r²SCAN+rVV10//rev-vdW-DF2 gives the AlH(CH$_3$)$_2$F + TaF$_4$ → Al(CH$_3$)$_2$F + TaHF$_4$ reaction with all species adsorbed on Al-terminated Al$_3$Ta(110) (remark: this method puts whole depositions too far uphill) a ΔE$_r$ (each adsorbed species calculated separately) of -0.27 eV.